Task: estimate the GGA-PBEsol result for the (0001) facet of hexagonal ErH3O3 (#176) (3.5 Å thick film) (remark: not the ground state; doubtful: the run may have ended in a false, metastable or unconverged electronic or spin state).
Answer: γ_surf 0.4 J/m²

Q: What does r²SCAN give for the (001) facet of monoclinic Sc-Zn-Al compound Sc3Zn4Al2 (#12) (14.5 Å thick film)?
A: The γ_surf is 1.2 J/m².

Task: estimate the GGA-PBEsol result for the (110) surface of GdHg (Pm-3m) (15.7 Å film).
Answer: γ_surf 0.9 J/m²

Q: What does AM05 give for the (10-10) surface of LuCuIn (P-62m) (6.3 Å film) (remark: doubtful: it includes the strain energy of another functional's geometry)?
A: The γ_surf is 1.7 J/m².

Q: What does MACE-MPA-0 (machine-learned potential) give for the (101) surface of Co3Pt2Al (P4/mmm) (10.4 Å film)?
A: The γ_surf is 2.0 J/m².

Q: What does HSE give for the (0001) facet of hexagonal Ba-Mg compound BaMg3 (#194) (8.1 Å thick film) (remark: doubtful: it includes the strain energy of another functional's geometry)?
A: The γ_surf is 0.5 J/m².

Q: What does HSEsol give for the (100) facet of monoclinic Au-Sn compound Au3Sn4 (#12) (3.8 Å thick film) (remark: doubtful: it includes the strain energy of another functional's geometry)?
A: The γ_surf is 0.9 J/m².

Q: What does r²SCAN give for the (110) surface of Sc4O (Cmce) (11.2 Å film) (remark: doubtful: it includes the strain energy of another functional's geometry)?
A: The γ_surf is 1.6 J/m².

Task: estimate the GGA-PBEsol result for the (110) facet of cubic Mg-Ru-Ni-Al compound MgRuNiAl (#216) (12.6 Å thick film).
Answer: γ_surf 2.0 J/m²

Q: What does LDA give for the (100) facet of tetragonal AgTaO3 (8.3 Å thick film) (remark: doubtful: it includes the strain energy of another functional's geometry)?
A: The γ_surf is 1.4 J/m².

Task: estimate the HSE12 result for the (11-20) facet of trigonal zinc hafnium nitride (ZnHfN2) (#156) (9.7 Å thick film) (remark: doubtful: it includes the strain energy of another functional's geometry).
Answer: γ_surf 1.7 J/m²

Task: estimate the r²SCAN result for the (110) facet of tetragonal Mo-Cr compound Mo3Cr4 (#139) (6.3 Å thick film).
Answer: γ_surf 3.1 J/m²

Q: What does PET-MAD-S 1.6 (machine-learned potential) give for the (110) facet of tetragonal Y-Ag-In compound Y5AgIn4 (#123) (10.0 Å thick film)?
A: The γ_surf is 1.0 J/m².

Q: What does r²SCAN give for the (100) facet of tetragonal yttrium palladium arsenide (YPdAs2) (#129) (12.0 Å thick film) (remark: doubtful: the cells may differ in a second way, such as a distortion that only some of them made, so their differences needn't come from the stated change)?
A: The γ_surf is 1.0 J/m².

Task: estimate the BLYP result for the (001) facet of monoclinic lanthanum bismuth oxide (LaBiO4) (#15) (4.1 Å thick film) (remark: doubtful: it includes the strain energy of another functional's geometry).
Answer: γ_surf 0.5 J/m²

Q: What does r²SCAN give for the (100) surface of BaMnFeP2 (I-4m2) (5.7 Å film)?
A: The γ_surf is 1.0 J/m².